Simulation summary

An O atom (bonded to 2 In and 2 Zn; to 1 In and 3 Zn without the defect; 3.02 Å from the defect) at interstitial H (charge -1; as H on metal; nearest metals Zn at 1.6 Å, Zn at 1.7 Å, Ga at 3.7 Å, In at 3.8 Å and Zn at 3.9 Å) in a-InGaZnO4 at a low density of 4.75 g/cm³ was studied in LAK on r2SCAN geometries (remark: such values missed their lab check; a learned potential made the glass; usually not the lowest form at this charge; includes a lasting rearrangement of the glass), where its oxygen-17 quadrupolar coupling C_Q equals 2.04 MHz.